First-principles data

* aqueous cleavage of the B-N bond of B(OH)2-NHBH2 (a cluster model of boron nitride) by H3PO4, 3 further explicit waters, etchant at 1 mol/L, associative path: ωB97M-V/SMD//B3LYP-D4 (remark: this method missed its lab check) largest free energy barrier at 25 °C measured from the reactants or any preceding minimum 91.1 kJ/mol, common logarithm of the transition-state theory (TST) rate per bond per second in 1 molar etchant at 25 °C -3.2, dilute-limit log k at 25 °C (k = second-order Eyring rate constant per bond in M⁻¹ s⁻¹) -3.2
* the aqueous cleavage of the Si-N bond of Si(NHSiH3)(OH)2-NHSiH3 (a cluster model of silicon nitride) by HF2⁻, 3 further explicit waters, etchant at 1 mol/L, associative path: ωB97M-V/C-PCM//B3LYP-D4 (remark: this method missed its lab check; ωB97M-V's Si-N barriers are far below those from measured etch rates) largest free energy barrier at 25 °C measured from the reactants or any preceding minimum 62.8 kJ/mol, common logarithm of the transition-state theory (TST) rate per bond per second in 1 molar etchant at 25 °C 1.8
* Ge-Si bond-breaking step in wet etching of SiGe (modeled by the GeH(OH)2-SiH3 cluster) by liquid water, 3 further explicit waters, in pure water, direct path with no adduct: DLPNO-CCSD(T)/CBS//B3LYP-D4 plus ωB97M-V/SMD solvation (remark: this method missed its lab check; ωB97M-V's barriers for Ge and SiGe are far above those from measured etch rates) largest free energy barrier at 25 °C measured from the reactants or any preceding minimum 180.3 kJ/mol, log10 of the pseudo-first-order Eyring rate constant per bond in s⁻¹ at 25 °C in pure water -18.8
* wet-etch step in which aqueous OH⁻ breaks the SiH(OH)-Si bond on a Si(100)-like edge of the H-capped Si10 cage, 3 further explicit waters, etchant at 1 mol/L, an alternative to the lowest path found, direct path with no adduct: r²SCAN-D4/SMD//B3LYP-D4 (remark: this method missed its lab check) largest free energy barrier at 25 °C measured from the reactants or any preceding minimum 62.1 kJ/mol
* splitting of the Ge-H bond of the SiGe model compound GeH(SiH3)2-H by the F⁻ anion in water, 3 further explicit waters, etchant at 1 mol/L, direct path with no adduct: DLPNO-CCSD(T)/CBS//B3LYP-D4 plus ωB97M-V/SMD solvation (remark: this method missed its lab check; ωB97M-V's barriers for Ge and SiGe are far above those from measured etch rates) largest free energy barrier at 25 °C measured from the reactants or any preceding minimum 201.1 kJ/mol, common logarithm of the transition-state theory (TST) rate per bond per second in 1 molar etchant at 25 °C -22.4
* oxidative attack of H2O2 on the Si–Ge bond of the SiH3–GeH3 cluster model of SiGe in water, 3 further explicit waters, etchant at 1 mol/L, multistep oxidation: DLPNO-CCSD(T)/CBS//B3LYP-D4 plus ωB97M-V/SMD solvation (remark: this method missed its lab check; ωB97M-V's barriers for Ge and SiGe are far above those from measured etch rates) largest free energy barrier at 25 °C measured from the reactants or any preceding minimum 140.9 kJ/mol, common logarithm of the transition-state theory (TST) rate per bond per second in 1 molar etchant at 25 °C -11.9
* attack of H3PO4(aq) that breaks the Si–N bond of Si(OH)3-NH2 (a cluster representing silicon nitride), 4 further explicit waters, etchant at 1 mol/L, associative path: LC-ωPBE-D3(BJ)/SMD//B3LYP-D4 (remark: this method missed its lab check; ωB97M-V's Si-N barriers are far below those from measured etch rates) largest free energy barrier at 25 °C measured from the reactants or any preceding minimum 27.4 kJ/mol, common logarithm of the transition-state theory (TST) rate per bond per second in 1 molar etchant at 25 °C 8.0
* splitting of Si(OH)F2-OSiH3 (SiO2 model cluster) at the Si–O bond by H2O2 (its O–O bond remaining unbroken) under aqueous conditions, 3 further explicit waters, etchant at 1 mol/L, an alternative to the lowest path found, associative path: DLPNO-CCSD(T)/CBS//B3LYP-D4 plus ωB97M-V/SMD solvation (remark: this method missed its lab check) largest free energy barrier at 25 °C measured from the reactants or any preceding minimum 78.5 kJ/mol